DFT results

When an inhibitor layer of methoxytrimethylsilane (bound by SiMe3(OMe) + H* → SiC3H9* + CH4O) on methylated amorphous SiO2 (a model of SiOCH), with 2.8 Si-CH3 and 1.4 OH per nm² (1.45 nm² cell) is calculated with HSE06-D3(BJ)//r2SCAN+rVV10 (remark: r2SCAN+rVV10 missed its lab check on layers' densities and losses; another form might fill its gaps; one patch of a glass that a learned potential made; the slab may have a lower form; this layer may not form), the saturation coverage θ_sat (filled until no sites remain or further molecules gain over 0.5 eV less than the first) is 0.7 molecules per nm². We ran r2SCAN+rVV10 on an inhibitor layer of aniline (bound by aniline + Cl* → C6H6N* + HCl) on 2×1-reconstructed Si(100) with both atoms of each dimer terminated by one Cl apiece (surface cell area 1.18 nm²) (remark: this method missed its lab check on layers' densities and losses; this layer may not form) and found that its saturation coverage θ_sat (filled until no sites remain or further molecules gain over 0.5 eV less than the first) is 3.4 molecules per nm². When an inhibitor layer of (dimethylamino)trimethylsilane (bound by SiMe3(NMe2) → SiC5H14N* + ½ H2) on clean Ru(0001) (surface cell area 1.57 nm²) is calculated with rev-vdW-DF2//r2SCAN+rVV10 (remark: r2SCAN+rVV10 missed its lab check on layers' densities and losses), the saturation coverage θ_sat (filled until no sites remain or further molecules gain over 1.1 eV less than the first) is 1.9 molecules per nm². When an inhibitor layer of (diethylamino)trimethylsilane (bound by SiMe3(NEt2) + H* → SiC3H9* + C4H11N) on amorphous Al₂O₃ with 7.2 OH/nm² (surface cell area 1.11 nm²) is calculated with HSE06-D3(BJ)//r2SCAN+rVV10 (remark: r2SCAN+rVV10 missed its lab check on layers' densities and losses; one patch of a glass that a learned potential made; the slab has a lower form; this layer may not form), the saturation coverage θ_sat (filled until no sites remain or further molecules gain over 0.5 eV less than the first) is 2.7 molecules per nm². We ran HSE06-D3(BJ)//r2SCAN+rVV10 on an inhibitor layer of aniline (bound by aniline + OH* → C6H6N* + H2O) on amorphous MoO₃, OH coverage 4.1 nm⁻² (native MoOx model) (surface cell area 1.46 nm²) (remark: r2SCAN+rVV10 missed its lab check on layers' densities and losses; one patch of a glass that a learned potential made; this layer may not form) and found that its saturation coverage θ_sat (filled until no sites remain or further molecules gain over 0.5 eV less than the first) is 2.7 molecules per nm². We ran ωB97M-V//r2SCAN+rVV10 on an inhibitor layer of hexafluoroacetylacetone (enol) (bound by Hhfac + OH* → C5HO2F6* + H2O) on amorphous HfO₂ with 6.7 OH/nm² (surface cell area 1.19 nm²) (remark: r2SCAN+rVV10 missed its lab check on layers' densities and losses; one patch of a glass that a learned potential made) and found that its saturation coverage θ_sat (filled until no sites remain or further molecules gain over 0.6 eV less than the first) is 2.5 molecules per nm². When an inhibitor layer of (dimethylamino)trimethylsilane (bound by SiMe3(NMe2) → SiC5H14N* + ½ H2) on bare Pt(111) (1.67 nm² cell) is calculated with rev-vdW-DF2//r2SCAN+rVV10 (remark: r2SCAN+rVV10 missed its lab check on layers' densities and losses), the saturation coverage θ_sat (filled until no sites remain or further molecules gain over 0.8 eV less than the first) is 1.8 molecules per nm². We ran optB88-vdW//r2SCAN+rVV10 on an inhibitor layer of butanethiol (bound by BuSH → C4H9S* + ½ H2) on bare TiN(100) surface (surface cell area 1.78 nm²) (remark: r2SCAN+rVV10 missed its lab check on layers' densities and losses; its electronic state is in doubt) and found that its saturation coverage θ_sat (filled until no sites remain or further molecules gain over 0.7 eV less than the first) is 5.6 molecules per nm². We ran RPBE//r2SCAN+rVV10 on an inhibitor layer of methanethiol (bound by MeSH → CH3S* + ½ H2) on clean W(110) (surface cell area 1.48 nm²) (remark: r2SCAN+rVV10 missed its lab check on layers' densities and losses; its electronic state is in doubt) and found that its saturation coverage θ_sat (filled until no sites remain or further molecules gain over 2.0 eV less than the first) is 7.4 molecules per nm². When an inhibitor layer of methanethiol (bound by MeSH → CH3S* + ½ H2) on bare Mo(110) (1.54 nm² cell) is calculated with optB88-vdW//r2SCAN+rVV10 (remark: r2SCAN+rVV10 missed its lab check on layers' densities and losses; its electronic state is in doubt), the saturation coverage θ_sat (filled until no sites remain or further molecules gain over 2.0 eV less than the first) is 7.8 molecules per nm². We ran rev-vdW-DF2//r2SCAN+rVV10 on an inhibitor layer of HCOOH (bound by HCOOH → CHO2* + ½ H2) on clean Cu(111) (surface cell area 1.48 nm²) (remark: r2SCAN+rVV10 missed its lab check on layers' densities and losses) and found that its saturation coverage θ_sat (filled until no sites remain or further molecules gain over 0.5 eV less than the first) is 6.7 molecules per nm². We ran r2SCAN+rVV10 on an inhibitor layer of phenol (bound by phenol → C6H5O* + H*, opening a bond of the surface) on amorphous Si₃N₄, surface groups: 4.3 NH₂/nm² + 4.3 NH/nm² (surface cell area 1.16 nm²) (remark: this method missed its lab check on layers' densities and losses; one patch of a glass that a learned potential made; sensitive to the site; the slab has a lower form) and found that its saturation coverage θ_sat (filled until no sites remain or further molecules gain over 0.6 eV less than the first) is 1.7 molecules per nm². When an inhibitor layer of ethanol (bound by EtOH → C2H5O* + H*) on bare TiSi₂(001) in the C54 phase (surface cell area 1.57 nm²) is calculated with optB88-vdW//r2SCAN+rVV10 (remark: r2SCAN+rVV10 missed its lab check on layers' densities and losses; the slab has a lower form), the saturation coverage θ_sat (filled until no sites remain or further molecules gain over 1.2 eV less than the first) is 5.1 molecules per nm². When an inhibitor layer of trimethoxy(propyl)silane (bound by Si(nPr)(OMe)3 + H* → SiC5H13O2* + CH4O) on amorphous TiO₂ with 4.1 OH/nm² (surface cell area 1.46 nm²) is calculated with HSE06-D3(BJ)//r2SCAN+rVV10 (remark: r2SCAN+rVV10 missed its lab check on layers' densities and losses; one patch of a glass that a learned potential made; sensitive to the site), the saturation coverage θ_sat (filled until no sites remain or further molecules gain over 0.8 eV less than the first) is 2.0 molecules per nm². When an inhibitor layer of butylphosphonic acid (bound by BuPO3H2 → PC4H10O3* + H*) on wurtzite CoO(0001) with 5.7 bridging OH per nm² (a model of cobalt's native oxide) (1.40 nm² cell) is calculated with optB88-vdW//r2SCAN+rVV10 (remark: r2SCAN+rVV10 missed its lab check on layers' densities and losses; some protons have moved; this method nearly closes the oxide's gap), the saturation coverage θ_sat (filled until no sites remain or further molecules gain over 1.3 eV less than the first) is 2.8 molecules per nm².